DFT results

LAK on r²SCAN geometries gives an O atom (bonded to 2 In and 1 Ga; 3.30 Å from the defect) at an O vacancy holding two H (charge 0; as two H on metals; the missing O was bonded to 1 In, 1 Ga and 1 Zn; nearest metals Ga at 1.8 Å, Zn at 1.9 Å, In at 2.2 Å, Ga at 3.2 Å and Ga at 3.5 Å) in amorphous indium gallium zinc oxide with an atomic ratio of In:Ga:Zn = 3:2:1 (remark: such values missed their lab check; a learned potential made the glass; the sign means little, as η is near 1) a ¹⁷O quadrupole coupling constant (C_Q) of -3.96 MHz.
RPBE ΔSCF on r²SCAN+rVV10 geometries predicts that a Si atom (in Br2Si; bonded to 2 Br, and to 2 Si and 2 Ti of the surface) of reacted SiBr4 (split into Br2Si (on Si and Ti) and 2 × Br (on Ti)) on bare C54-TiSi2(001) (coverage 0.64 per nm²) (remark: not checked against measurements; the thin slab distorts; the surface is metastable, as it has a lower form; other products may be lower) has a Si 2p3/2 BE shift from Si with 4 bonded Br neighbors in SiBr₄ vapor (WF of the adsorbate-free surface added) of -5.54 eV.
r²SCAN molecular dynamics gives one impact of a neutral 15 eV Ar atom on (100) surface of silicon, initially bare with p(2×2) buckled dimers, after addition of 10.2 chlorine atoms per square nanometer (normally incident, offset 0.1 Å from the centre of the widest interatomic gap at the top, straight-line path 0.29 Å from the Cl 1.1 Å below the top and 0.60 Å from the Si 3.0 Å below the top, Ts = 0 K, depth positive into the host from its highest atom, negative above) (remark: one trajectory, not a mean) a projectile depth in the 1.3 fs snapshot of -2.57 angstrom, a projectile depth in the 8.9 fs snapshot of -1.92 angstrom, a projectile depth in the 16.7 fs snapshot of -1.27 angstrom, a projectile depth in the 25.2 fs snapshot of -0.64 angstrom, a projectile depth in the 29.7 fs snapshot of -0.41 angstrom and a projectile depth in the 53.5 fs snapshot of -0.28 angstrom.
r²SCAN+rVV10 predicts that cation-codoped polar orthorhombic Hf₀.₅Zr₀.₅O₂ containing Ba (6.25% of cation sites) and Ta (12.5% of cation sites) (zero pressure, single Hf₁₃Zr₁₃Ta₄Ba₂O₆₄ SQS realization, uniform (no nucleation or domain walls) switching via Pbcm with through-plane O displacement past the cations) has an anion switching displacement relative to the cations (mean) of 0.656 angstrom and an average dynamical charge per anion along the switching path of -2.07 e.
HSE06 on r²SCAN geometries predicts that an In atom (neighbours O at 2.14, 2.17, 2.24, 2.26 and 2.28 Å; H at 1.83 Å; nearest metal Ga at 3.01 Å; 1.83 Å from the defect) at an O vacancy holding one H (charge 0; as H on metal; the missing O was bonded to 3 In; nearest metals In at 2.0 Å, In at 2.1 Å, In at 2.1 Å, Ga at 3.5 Å and In at 3.8 Å) in amorphous indium gallium zinc oxide with an atomic ratio of In:Ga:Zn = 3:1:1 (remark: a learned potential made the glass; it may ionize in a larger cell; this form is never the stable one in HSE06) has a s-orbital spin population in the atom's PAW sphere of 0.006 electrons, a p-orbital spin population in the atom's PAW sphere of 0.007 electrons and a d spin density integrated over the atom's PAW sphere of 0.004 electrons.
r²SCAN+rVV10 gives a vertical heterostructure of one ZrS₂ monolayer on one polar α-In₂Se₃-type Ga₂Se₃ monolayer (1×1 stacked on 1×1, lattice mismatch accommodated by straining the polar layer, when its dipole moment, initially directed away from ZrS₂, is reversed) (remark: not checked against measurements; rough, as the gap is nearly or fully closed) a change in the electrostatic potential jump across the slab (upper minus lower vacuum) of 2.212 V.
PBEsol ΔSCF on r²SCAN+rVV10 geometries gives a C atom (in C2H4; bonded to 2 H and C, and to Pt of the surface; one of 2 alike) of the adsorbed product of the step Et* → CH2=CH2* + H* (earlier: Et is adsorbed alone) on clean Pt(111) surface (areal coverage of 0.94 per square nanometer) (remark: not checked against measurements; the program warned about the relaxation's electronic state; the product may have lower forms) a work-function-corrected C 1s BE shift (adsorbate-free surface Φ added) relative to C bonded to 3 H and C in gas-phase C₂H₆ of -1.52 eV.
LAK ΔSCF on r²SCAN geometries predicts that an O atom (neighbours Ga at 1.90 Å (which has 4 O), Zn at 1.99 Å (5 O), Ga at 2.00 Å (3 O); 2.53 Å from the defect) at an O vacancy (charge 0; the missing O was bonded to 3 Ga; nearest metals Ga at 2.2 Å, Ga at 2.3 Å, Ga at 2.3 Å, Zn at 2.8 Å and Ga at 3.1 Å) in amorphous indium gallium zinc oxide with an atomic ratio of In:Ga:Zn = 1:4:1 (remark: not checked against measurements; a learned potential made the glass; includes a lasting rearrangement of the glass) has an EB(O 1s) − ⟨EB(O 1s, defect-free film)⟩ of -0.64 eV.
r²SCAN + one-dimensional multiphonon theory with HSE06 coupling gives C at an interstitial site in monoclinic ZrO₂ [No. 14] (overall spin moment 0 μB when the defect charge is +4, 1 μB when it is +3, metastable arrangement when it is +4) (remark: one charge is never the lowest (negative U); from an extrapolated curve; other routes probably dominate; near or past the s-wave limit, so it only shows fast capture; such values missed their lab check badly, and real capture can be far faster) an electron-capture cross section of the +4 charge state at 300 K, direct multiphonon process of 8.7e-14 cm².
r²SCAN+rVV10 with HSE06 band edges gives Mo-site B in molybdite (MoO₃) (remark: the host's gap is unsure; the carriers probably lie mostly on the host's atoms) a (+/2+) double donor level above the valence band of 0.63 eV, a (+/2+) double donor level below the conduction band of 2.62 eV, a (0/+) donor level above the valence band of 2.00 eV, a (0/+) donor level below the conduction band of 1.25 eV, a (−/0) acceptor level above the valence band of 2.46 eV and a (−/0) acceptor level below the conduction band of 0.79 eV.
DFT (r2SCAN) gives an ordered alloy formed by replacing 1 out of every 8 P atoms with N in InP [No. 216] (neutral In₈P₇N supercell, space group F4̄3m, uniaxial tension along [111], all other stress components relaxed) (remark: not checked against measurements; the functionals may not fail in the same way; earlier instabilities weren't tested; the crystal gives way abruptly) an ideal tensile strength (ITS, first local maximum in true stress) of 10.0 GPa and an engineering strain at the peak of the tensile stress–strain curve of 10 %.
r²SCAN+rVV10 predicts that a single Mo atom adsorbed at the B step edge (triangular microfacet) of Co(0001) has an adsorption energy difference between the foot of the step and the terrace (step minus terrace, negative if the step is favored) of -0.807 eV.
rev-vdW-DF2 predicts that the band of the antisymmetric Hf-O stretch of O bonded to three Hf (mixed with the Hf-F stretch of F bonded to Hf; one mode per cell) on a-HfO₂ with an areal F density of 6.7 atoms nm⁻² (A_cell = 1.2 nm²) (remark: one small patch, and a learned potential made the glass) has an avg. bond length (stretching bonds) of 2.019 angstrom.
r²SCAN with semicore states predicts that an O atom (bonded to 3 In at 2.03 to 2.20 Å) in In-Ga-O in the amorphous phase (In:Ga at. ratio 1:2) (pristine structure from quench run 7) (remark: such values missed their lab check; a learned potential made the glass) has a ¹⁷O quadrupole coupling constant (C_Q) of 5.61 MHz.
LAK on r²SCAN geometries predicts that an In atom (bonded to 6 O at 2.10 to 2.24 Å) in In-Zn-O in the amorphous phase (In:Zn at. ratio 2:1) (pristine structure from quench run 8) (remark: such values missed their lab check, which had only other elements; a learned potential made the glass) has a nuclear quadrupole interaction constant C_Q(¹¹⁵In) of 182 MHz.
PBE0-D3(BJ)//ωB97X-D3(BJ) predicts that the gas-phase dissociative ionization e⁻ + CoCp(C2Me2) → Co(C2Me2) + Cp⁺ + 2 e⁻ (C2Me2: 2-butyne) (remark: not checked against measurements; a ground state's spin is unsure) has a thermodynamic threshold energy at 0 K of 12.28 eV.